aqueous cleavage of the Si-H bond of Si(OH)-H on an edge of a ten-atom cage cut from silicon and capped with H, as on a (100) face (a cluster model of silicon) by HF, 3 additional explicit water molecules, 1 M etchant, associative mechanism
functional: LC-ωPBE-D3(BJ)/SMD//B3LYP-D4
remark: this method missed its lab check
G(reactant complex) − G(separated reactants) at 25 °C: 15.6 kJ mol⁻¹
G(TS1) − ΣG(isolated reactants) at 25 °C (Si–F bond formation and 2 H transfers): 58.1 kJ mol⁻¹
Gibbs free energy of the intermediate (adduct) relative to the separated reactants at 25 °C: 58.8 kJ mol⁻¹
ΔG_TS2 (Si-H breaking + H transfer, T = 25 °C, relative to the free reactants): 68.4 kJ mol⁻¹
relative free energy of the product complex (PC) at 25 °C, with the sum of the isolated reactants set to zero: -65.3 kJ mol⁻¹

rutile-type TiO2, P1 phase, epitaxially strained in the (101) plane to match WO2
functional: DFT (LDA)
remark: not checked against measurements
energy of the strained cell relative to the stress-free cell: 149.9 meV per formula unit
average in-plane stress (tensile positive): 12.8 GPa
imposed in-plane lattice strain via the basal cell edge (+ = tensile): 6.77 %
in-plane strain imposed via lattice parameter c (positive = tensile): -5.62 %

unsupported 6-cation-layer (001) slab cleaved from ferroelectric o-HfO2 (Pca21), polar axis c, with 2 × (O added as a peroxide) on each face per 26 Å² cell, faces named by its polarization as cut
functional: r²SCAN+rVV10
remark: not checked against measurements; the film left that phase as it relaxed, and what it became depends on the search
interplanar spacing of cation planes 1 and 2, indexed from the surface the polarization points toward: 2.626 Å
interplanar spacing of cation planes 2 and 3, indexed from the surface the polarization points toward: 2.624 Å
interplanar spacing of cation planes 3 and 4, indexed from the surface the polarization points toward: 2.618 Å
interplanar spacing of cation planes 4 and 5, indexed from the surface the polarization points toward: 2.623 Å
interplanar spacing of cation planes 5 and 6, indexed from the surface the polarization points toward: 2.626 Å

SiOCH model surface of methylated a-SiO2 (2.8 Si-CH3/nm², 1.4 OH/nm²), reaction [C2H2O2]H* + RuO4 → [C2H2O2]ORuO2(OH)* at a full inhibitor layer of acetic acid (bound by AcOH + OH* → C2H3O2* + H2O; 0.7 per nm²), cell footprint 1.45 nm²
functional: HSE06-D3(BJ)//r²SCAN+rVV10
remark: not checked against measurements; its electronic state is in doubt; one patch of a glass that a learned potential made; the slab may have a lower form
transition-state energy relative to the separated reactants: 0.75 eV
energy barrier with respect to the adsorbed state: 1.42 eV